Simulation summary

With r2SCAN+D3(BJ), we obtain for NaGaS2 (P-6m2, hexagonal) (in the InGaS2 lattice) a mean distance to the nearest neighbour of 2.451 Å and a mean distance from the Na site to its 4 nearest neighbours of 2.727 Å.